Lu6InPbC2 (space group P4/mmm), 2 + 2 superlattice by r²SCAN → N(E) within ~0.4 eV of E_F 0.276 states/eV per atom
Ba1 Mg1 N1 Sr1 Zn1 (space group Pmmm, No. 47), superlattice, 3/3 stacking by r²SCAN → N(E) within ~0.4 eV of E_F 0.642 states/eV per atom
ordered Hf0.5Ti0.5Br3 (space group P-31m, No. 162) by HSE06+D3(BJ) (remark: doubtful) → calculated band-gap energy 1.36 eV
huebnerite manganese tungstate by HSE06 (remark: not the ground state) → electron effective mass 2.09 mₑ
S1 Se3 Ti1 Zr1 (space group Pm, No. 6) by r2SCAN+D3(BJ) → E_f -1.50 eV per atom
ordered PdAl0.5Ga0.5 (space group P4/mmm, No. 123), superlattice, 2/2 stacking by r²SCAN → E_f -0.73 eV per atom
Ag2 V1 (space group C2/m, No. 12) by r²SCAN → E_f 0.37 eV per atom
Hf1 Pb1 Sn1 (space group Amm2, No. 38), superlattice, 1/1 stacking by LAK → N(E) within ~0.4 eV of E_F 0.368 states/eV per atom
B1 Ni1 Pd1 (space group P4/mbm, No. 127), superlattice, 1/1 stacking by PBEsol → E_f -0.19 eV per atom
Pd5Sn (space group Cmmm) by LAK → N(E) within ~0.4 eV of E_F 0.667 states/eV per atom
NbRuO4 (space group Pmn21), 2 + 2 superlattice by LDA → average volume per atom 10.9 Å^3/atom
Cu6InSn (space group P-6m2), 1 + 1 superlattice by SevenNet-0 (machine-learned potential) → G_VRH 17.10 GPa, Young's modulus (Voigt–Reuss–Hill average) 48.71 GPa, maximum zone-centre vibrational frequency of the computational cell 216.9 cm⁻¹, Poisson's ratio ν_H in the Hill approximation 0.425, polycrystalline longitudinal sound velocity 3.834 km/s, transverse sound velocity v_t of the polycrystalline aggregate 1.388 km/s
MoMnFeGa (space group F-43m) by OFR2 → N(E) within ~0.4 eV of E_F 0.453 states/eV per atom
Nb1 Ti1 (space group P-3m1, No. 164), superlattice, 4/4 stacking by MS-B86bl → calculated band-gap energy 0.00 eV
Fe1 Mn2 Ni1 (space group Cmmm, No. 65) by r²SCAN → calculated band-gap energy 0.00 eV
Bi2 Po3, sheet, bilayer, 180° twist, Po on top of Po by r2SCAN+D3(BJ) → ionization potential (IP) 4.81 eV
Nb2Cr3Co (space group R-3m) by LDA → N(E) within ~0.4 eV of E_F 1.348 states/eV per atom
Cr3 Ge1 (space group P6_3/mmc, No. 194) by MGGAC → N(E) within ~0.4 eV of E_F 0.829 states/eV per atom
SrNiCuSi (space group P63mc) by HSE06 (remark: doubtful: it includes the strain energy of another functional's geometry) → E_f -0.39 eV per atom
F2 Rb1 Tl1 (space group Amm2, No. 38), superlattice, 1/1 stacking by rev-vdW-DF2 (remark: doubtful) → reciprocal of the direction-averaged inverse hole effective mass 0.824 mₑ
HoOH (space group F-43m) by MACE-MPA-0 (machine-learned potential) → G_VRH 71.94 GPa, Young's modulus (Voigt–Reuss–Hill average) 184.1 GPa, elastic stiffness c11 235.1 GPa, elastic stiffness c12 90.97 GPa, elastic stiffness c44 71.86 GPa, Poisson's ratio ν_H in the Hill approximation 0.279
ordered ZnSe0.25Te0.75 (space group R3m, No. 160) by Stillinger-Weber (force field) → elastic stiffness c44 23.62 GPa, maximum zone-centre vibrational frequency of the computational cell 307.0 cm⁻¹, Poisson's ratio ν_H in the Hill approximation 0.323, polycrystalline longitudinal sound velocity 4.206 km/s, transverse sound velocity v_t of the polycrystalline aggregate 2.151 km/s, Debye temperature from elastic wave velocities 239.4 K
NiAl2 (space group Fm-3m) by MACE-MPA-0 (machine-learned potential) → average volume per atom 15.2 Å^3/atom
Hf4 Ni1 (space group I4/mmm, No. 139) by PET-OMat-S (machine-learned potential) → average volume per atom 19.7 Å^3/atom